With DFT-r2SCAN, we obtain for Y3RuIr2 (space group P-3m1) a Fermi-level density of states g(EF) in the presence of SOC of 0.38 per eV per atom and an E_coh (SOC) of 5.88 eV/atom.
With DFT-r2SCAN, we obtain for tetragonal Cu4Zn8Sn (space group I4/mmm) a Fermi-level density of states g(EF) in the presence of SOC of 0.30 per eV per atom.
With DFT-r2SCAN, we obtain for tetragonal Sc2NiPt3Si4 (space group P-4m2) a Fermi-level density of states g(EF) in the presence of SOC of 0.45 per eV per atom and an E_coh (SOC) of 5.64 eV/atom.
With DFT-r2SCAN, we obtain for Fe3Ni4Ir (space group C2/m) a Fermi-level density of states g(EF) in the presence of SOC of 0.56 per eV per atom and an E_coh (SOC) of 4.91 eV/atom.